DFT results

According to LAK on r2SCAN geometries, an O atom (bonded to 4 Ga; to 3 Ga without the defect; 3.19 Å from the defect) at an O vacancy (charge 0; the missing O was bonded to 3 Ga; nearest metals Ga at 1.6 Å, Ga at 1.7 Å, Zn at 3.4 Å, Zn at 3.4 Å and Ga at 3.5 Å) in amorphous gallium zinc oxide with an atomic Ga:Zn ratio of 2:1 (remark: such values missed their lab check; a learned potential made the glass; includes a lasting rearrangement of the glass) has a quadrupole coupling C_Q of ¹⁷O of -1.70 MHz.
At the HSE06 level, V_Si near the nitrided SiO2/4H-SiC interface on the polar faces (3.8 Å into the 4H-SiC from interface 2, the C face, (000-1), of 4H-SiC against nitrided SiO2, at a site bonded to 4 C, Fermi level at the VBM of 4H-SiC, against Si) (remark: one site in one model; the defect moves or rebonds away from this site; its rebonding leaves an atom further out short of a bond; not checked against measurements) shows a formation energy (charge +2) of 3.99 eV and a formation energy (charge +1) of 5.21 eV.
At the rev-vdW-DF2 level, gaseous Cd2I4, the dimer of CdI2 (from the crystal structure (P3m1, Z = 13, primitive cell)) shows a dipole moment of 0.00 D.
According to r2SCAN, Ir impurity in Ta4N5 [I4/m, No. 87] (element-rich limits at μi = μi(pure element) or where a vacancy formation energy reaches zero, other compounds neglected) (remark: not checked against measurements) has an equilibrium activation energy of diffusion as an interstitial, from its most stable site (Ta-rich) of 6.79 eV and an equilibrium activation energy of diffusion as an interstitial, from its most stable site (N-rich) of 5.28 eV.
According to optB86b-vdW on r2SCAN geometries, an interstitial Rh atom in zirconium monocarbide (ZrC) [Fm-3m, No. 225] (remark: not checked against measurements; it pushes an atom of C off its site) has a solution energy (against bulk Rh) of 6.37 eV.
According to HISS, substitutional Hf on the Si site near the interface of orthorhombic Hf0.5Zr0.5O2(100) on amorphous SiO2 (a-SiO2 side, 1.0 Å from interface 2, site with 5 O nearest neighbors) (remark: one site in one model; shallow levels aren't counted) has a stable charge with the Fermi level at the VBM of orthorhombic Hf0.5Zr0.5O2 of 2 e and a stable charge with the Fermi level at the CBM of orthorhombic Hf0.5Zr0.5O2 of 0.00 e.
According to r2SCAN+rVV10 on r2SCAN geometries, one impact of a neutral 50 eV Ar atom on initially bare TiN(100), after adding 8.4 Cl per nm² (along the surface normal, aimed 0.1 Å off the outermost atom (Cl), line of flight 0.10 Å from Cl located 2.2 Å above the top and 0.10 Å from Ti at the top, substrate at 0 K, at maximum projectile force) (remark: not checked against measurements; one trajectory, not a mean) has a potential energy (relative to the slab at rest and the projectile far away) of 25.19 eV.
At the ωB97X-D3(BJ) level, gaseous Co(acac)(CO)⁻ (doublet, anion of: (acetylacetonato)(carbonyl)cobalt) shows a zero-point energy of 3.252 eV.
At the r2SCAN molecular dynamics level, the recoil ejection of SiO from the surface of initially bare β-Si3N4(10-10), then modified (2 N replaced by 3 O: 6.0 per nm²) (kick along the outward normal to the group SiO as a whole with ligands that it shared with its neighbours, which has 3 Si-O and 1 O-Si bonds to the surface and whose Si lies 2.42 Å below the highest atom, 1.32 nm² cell at 0 K) (remark: not checked against measurements; it probably has to squeeze past another atom; the threshold for a recoil of one of its atoms alone could be quite different) shows a threshold recoil energy of 28.3 eV and a ratio of the threshold recoil energy to the frozen-atom removal energy of 1.64.
According to r2SCAN with a full core hole, an O atom (neighbours Zn at 2.02 Å (which has 4 O), Ga at 2.07 Å (5 O), Zn at 2.10 Å (4 O), In at 2.21 Å (5 O); 3.83 Å from the defect) at an O vacancy (charge +2; the missing O was bonded to 4 Zn; nearest metals Zn at 2.0 Å, Zn at 2.1 Å, Zn at 2.1 Å, Zn at 2.3 Å and Ga at 3.3 Å) in amorphous In-Ga-Zn-O (In:Ga:Zn = 5:1:6) (convolved with a 1 eV broadening function, energies calibrated on the observed peak of ZnO) (remark: such values missed their lab check; a learned potential made the glass) has an onset of the O K-edge absorption (where the cross-section reaches 0.25 Mb) of 531.16 eV, a centroid of the O K-edge absorption (over 528 to 548 eV) of 538.42 eV, a peak energy of the O K-edge absorption (1st of 4 peaks) of 532.1 eV, a peak energy of the O K-edge absorption (2nd of 4 peaks) of 534.3 eV, a peak energy of the O K-edge absorption (3rd of 4 peaks) of 535.9 eV and a peak energy of the O K-edge absorption (4th of 4 peaks) of 541.0 eV.
According to r2SCAN+rVV10 on rev-vdW-DF2 geometries, an ordered monolayer of the phosphonic acid C18H39O3P (R-PO(OH)2 → RPO3H* + ½ H2, R = octadecyl) on bare Pt(111) (3.75 molecules per nm², 1 per cell) (remark: this kind of calculation missed its lab check; such changes were mostly too negative) has a change in work function on coating of -1.74 eV.
At the PBEsol level, the band of the bend of OH bonded to two Hf (the lower in wavenumber of 2 such; 2 modes per cell) at the reacting site before the step O-H* + MoOCl4 → O-MoOCl3* + HCl on hydroxyl-terminated monoclinic HfO2(-111) with 2.3 terminal and 2.3 bridged OH per nm² (lateral cell size 1.3 nm²) (remark: not checked against measurements; other bonds also changed, which the equation doesn't show; rough, from few k-points) shows an infrared intensity (per cell, summed over both in-plane directions) of 270 km/mol.